Computed values

[RPBE-D3//r2SCAN+rVV10] SiF4/hydroxylated m-HfO2(-111), OH density 2.3 nm⁻² terminal and 2.3 nm⁻² bridging, coverage 0.76 per nm², intact (remark: not checked against measurements): adsorption energy, negative when adsorption is favourable = -1.26 eV
[transition-state theory on rev-vdW-DF2//r2SCAN+rVV10] AlN(0001), with NH2 on three in four of the top Al atoms and NH3 on the rest, methoxo(methyl)bis(methylcyclopentadienyl)hafnium adsorbed, 1.00 nm² cell (remark: not checked against measurements; the polar slab has an unscreened field): activation energy of non-dissociative desorption at 250 °C (Arrhenius) = 0.62 eV, log10[k_des,mol (s⁻¹)] at 150 °C = 10.7, log10[k_des,mol (s⁻¹)] at 250 °C = 12.1, log10[k_des,mol (s⁻¹)] at 350 °C = 13.1
[r²SCAN] O-deficient site (V_O) with 2 H added, close to the a-Al2O3/a-InGa3Zn2O8 interface, 0.7 Å into the amorphous Al2O3 from interface 1 (remark: one site in one model; one charge is only metastable; the passivant doesn't stay bonded at the defect; includes a wider rearrangement of the stack; an unsure charge correction; the same calculation in HSE06 missed its lab check): +4/+2 trap level above the valence band edge of amorphous InGa3Zn2O8 = 2.28 eV, +4/0 trap level above the valence band edge of amorphous InGa3Zn2O8 = 2.32 eV
[r2SCAN+rVV10//rev-vdW-DF2] c-[C(CHCH2)CHCHCHCHCH]* + O* → c-[C(CHCH)CHCHCHCHCH]* + OH* on Mo(110) (remark: not checked against measurements): reaction energy relative to isolated adsorbed species, without coadsorbate interactions = 0.84 eV
[r2SCAN+rVV10] polar Pca2₁ phase of ZrO2 with 6.25 cat.% Ce, (111) film at -1% biaxial strain, one quasi-random Zr30Ce2O64 cell, uniform polarization reversal through the tetragonal structure: average relative displacement of anions and cations on polarization reversal = 0.574 Å, effective charge of an anion over its travel = -1.97 e
[DD-r2SCAN] zincblende AlAs in F-43m, No. 216, Al vacancy defect (Vac_Al), in its lowest form at each charge (remark: the spin is unsure; not checked against measurements): relaxation volume ΔV_rel of the 0 charge state = -4.5 Å³, dE_f/dε for biaxial strain in the (001) plane, tension positive, q = 0 = 23 meV/%, slope of defect formation energy vs. axial tensile strain, uniaxial stress in the [110] direction, q = 0 = 11 meV/%
[RPBE//r2SCAN+rVV10] surface formed by adsorbing 4.4 HF per nm² on hydroxylated MgO(111) with 13.1 bridging OH groups per nm², removal of one surface atom as H2O(g), 0.92 nm² cell (remark: not checked against measurements; a rebuilt layer, which a real surface needn't reach; an upper bound): E_removal (easiest site found, any ligands from the surface) = 0.43 eV
[CCSD(T)//ωB97X-D3(BJ)] electron-impact fragmentation of Al(SH)2 gas into the positive ion Al(SH)⁺ and the negative ion SH⁻ (remark: not checked against measurements): E_th (thermochemical, 0 K) = 8.59 eV
[B3LYP-D4/C-PCM] Ti–N bond scission in Ti(OH)3-NHTi(OH)3 (oxidized Ti nitride surface cluster) by aqueous H2O2 with retention of the O–O bond, 3 further explicit waters, etchant at 1 mol/L, a path on which the metal first binds the new group (remark: this method missed its lab check; the metal has fewer neighbors than in many solids, so may react far more easily than its film; the metal may hold too few waters; ωB97M-V's barriers on metals are below measured ones; forms with a further bridge, which can be much lower, were left out): ΔG(lower → upper point) at T = 25 °C using the barrier-determining pair from ωB97M-V = 25.3 kJ/mol
[transition-state theory on r2SCAN+rVV10] OH-terminated amorphous Al2O3 (7.2 OH nm⁻²), MoO2Cl2 adsorbed on a full inhibitor layer of (diethylamino)trimethylsilane (bound by SiMe3(NEt2) + H* → SiC3H9* + C4H11N; 2.7 per nm²), 1.11 nm² cell, gas at 10 Pa (remark: not checked against measurements; one patch of a glass that a learned potential made; the slab has a lower form; with estimated vibrations): log₁₀ of the equilibrium fractional surface coverage of the undissociated molecule at 400 °C, reactions excluded = -9.7
[r²SCAN] ZrN in Fm-3m, No. 225, migration of the Na interstitial: sodium Bader net charge in the minimum-energy state = 0.73 e, magnetic moment of Na in the lowest-energy state = 0.0 μB, defect relaxation volume in the ground state = 16.2 Å³, minimum Na-N distance in the ground state = 2.08 Å, minimum Na-Zr distance in the ground state = 2.33 Å
[r2SCAN+rVV10] organosilicate glass (SiCOH) with one methyl group to three Si (modelled as Si30C10O55H30), reaction Si-O + HF → Si-F + H-O of one molecule with one Si-O bond, at one 1.63 Å bond picked for a low transition state, with the attacked Si bonded to 4 O, and the leaving O to 2 Si at an angle of 127° to the bond, with the molecule beside it, before it reacts (remark: the glass is a bond-switching model): attacked-Si Bader charge = 3.26 e, AIM charge on the departing oxygen atom = -1.64 e, Bader effective charge of the F atom originating from the molecule = -0.79 e, transferred-H Bader charge = 0.75 e
[GGA-PBEsol] LaRh2Ge2 in I4/mmm, No. 139, r2SCAN structure: (ρ₀λ)_a, constant mean free path = 22.2 ×10⁻¹⁶ Ω m², resistivity–mean free path product for transport along c, constant-λ approximation = 10.5 ×10⁻¹⁶ Ω m², resistivity scaling figure of merit ρλ (constant-λ approximation, from orientation-averaged σ) = 16.2 ×10⁻¹⁶ Ω m²
[ωB97M-V//ωB97X-D3(BJ)] reaction GeBr2I2(g) + e⁻ → GeBrI2⁺(g) + Br(g) + 2e⁻ (remark: not checked against measurements): E_th (thermochemical, 0 K) = 10.68 eV
[HSE06 on r2SCAN geometries] a-InGaZnO (In:Ga:Zn = 2:1:1), O vacancy (charge +1; the missing O was bonded to 3 In and 1 Ga; nearest metals In at 1.9 Å, Ga at 2.2 Å, In at 2.7 Å, In at 3.4 Å and In at 3.6 Å) (remark: not checked against measurements; a learned potential made the glass; this form is never the stable one in HSE06): overall ESR hyperfine broadening from In, Ga and H nuclei (standard deviation σ) = 220.3 mT, standard deviation of the full EPR spectrum due to In, Ga and H hyperfine splittings excluding the largest-contributing nucleus = 27.4 mT, spin participation number divided by the number of atoms in the cell (N ≈ 170) = 0.049
[r²SCAN] amorphous InGaZnO4 (cooled at 3 K/ps), O atom (bonded to 2 In, 1 Ga and 1 Zn; to 2 In and 1 Ga without the defect; 3.02 Å from the defect) at interstitial H (charge -1; as a hydroxyl; nearest metals Zn at 2.4 Å, Ga at 2.5 Å, In at 2.6 Å, In at 2.7 Å and Zn at 3.0 Å) (remark: not checked against measurements; a learned potential made the glass; it may ionize in a larger cell; metals trap two of the electrons, and in HSE06 such forms are almost never as stable as charge +1; includes a lasting rearrangement of the glass; without the cell's charged background, about 0.2 eV higher per unit of positive charge; with the core hole its sign may differ): O 1s binding energy shift without final-state effects, relative to the O average in the defect-free film = 0.69 eV, initial-state chemical shift of the O 1s XPS binding energy from the same atom's defect-free value = 0.57 eV